orthorhombic FeGe (space group Pnma, no. 62) / DFT (r2SCAN) / Vzz at the Fe nucleus: -2.38 ×10²¹ V/m² / Fe quadrupolar asymmetry parameter ηQ: 0.42 / Vzz at the Ge nucleus: -8.67 ×10²¹ V/m² / Ge quadrupolar asymmetry parameter ηQ: 0.11 / magnitude of the Ge quadrupole coupling constant: 41.1 MHz / highest Ge NQR frequency: 6.84 MHz
monoclinic C7H7N5S (space group C2/c, no. 15) / r2SCAN+rVV10 / ΔHf: 0.04 eV/atom
Ni2VGa (space group Fm-3m) / DFT (r2SCAN) / absorption cross section per particle volume (C_abs/V) for a small sphere immersed in water, 400 to 700 nm: 7.6 μm²/μm³ / absorption cross section per particle volume (C_abs/V) for a small sphere immersed in water, 700 to 1350 nm: 5.4 μm²/μm³
monoclinic CaAl2F8 (space group C2/c, no. 15) / DFT (r2SCAN) / NN Al–F separation: 1.72 Å / NN Ca–F separation: 2.19 Å
orthorhombic Mg2RhIrO8 (space group Cmmm, no. 65) / DFT (r2SCAN) / V/N: 10.8 Å³ per atom
tetragonal ScPd6Pb (space group P4/mmm, no. 123) / DFT (r2SCAN) / ΔHf: -0.60 eV/atom
NaSn2MoF8 (space group P-1) / r2SCAN+U / Vzz at the Na nucleus: 2.47 ×10²¹ V/m² / Na quadrupolar asymmetry parameter ηQ: 0.39 / magnitude of the Na quadrupole coupling constant: 6.22 MHz / highest Na NQR frequency: 3.18 MHz / Vzz at the Sn nucleus: -20.9 ×10²¹ V/m² / Sn quadrupolar asymmetry parameter ηQ: 0.03
monoclinic K3La(PO4)2 (space group P21/m, no. 11) / DFT (r2SCAN) / elastic stiffness constant C44: 11.2 GPa / elastic stiffness constant C55: 29.9 GPa / elastic stiffness constant C66: 23.9 GPa / elastic stiffness constant C15: 2.9 GPa / elastic stiffness constant C25: 3.9 GPa / elastic stiffness constant C35: 2.3 GPa